DFT results

Calculations on a C atom (in C5MoO5; bonded to O and Mo; one of 2 alike) of reacted Mo(CO)6 (split into C5MoO5 (on Al and Ru) and CO (on Al and Ru)) on pristine RuAl (110) facet (adsorption density 1.00 nm⁻²) with r2SCAN ΔSCF on r2SCAN+rVV10 geometries (remark: its lab check passed, but had no case like this; other products may be lower) yield a C 1s BE (vs. EF, one-point calibration to experiment) of 285.72 eV.